Calculated properties

Q: What does r2SCAN give for Pt2Pd6Zr (space group Immm)?
A: The formation energy from the elements is -0.48 eV per atom.

Task: estimate the HSE06 result for Pt2Si2S3O3 (space group Cm) (remark: doubtful: it includes the strain energy of another functional's geometry).
Answer: formation energy from the elements -1.16 eV per atom

Task: estimate the HSE06 result for ScYCTe (space group P-3m1).
Answer: formation energy from the elements -1.04 eV per atom

Q: What does SOGGA give for BaMgCu2 (space group R3m) (remark: doubtful: it includes the strain energy of another functional's geometry)?
A: The formation energy from the elements is 0.06 eV per atom.

Task: estimate the r²SCAN+SOC result for SbTe5 (space group P2/m).
Answer: formation energy from the elements 0.01 eV per atom

Task: estimate the PET-OMAD-S+D3(BJ) (machine-learned potential) result for InGa2P2As (space group P1).
Answer: formation energy from the elements -0.26 eV per atom

Q: What does PET-OMAD-S (machine-learned potential) give for Ga4N3P (space group P-43m)?
A: The formation energy from the elements is -0.36 eV per atom.

Q: What does HSE06 give for MgCd4Se5 (space group I-4)?
A: The formation energy from the elements is -0.90 eV per atom.

Q: What does r²SCAN+rVV10 give for GaNiTi (space group I4mm)?
A: The formation energy from the elements is -0.45 eV per atom.

Q: What does LDA give for Bi2Zn3Sr3AsH3 (space group R3)?
A: The formation energy from the elements is -0.69 eV per atom.

Task: estimate the PBEsol result for AlMn2Mo (space group Fm-3m).
Answer: formation energy from the elements -0.20 eV per atom

Q: What does TM give for CaSb2TiO6 (space group R3)?
A: The formation energy from the elements is -2.24 eV per atom.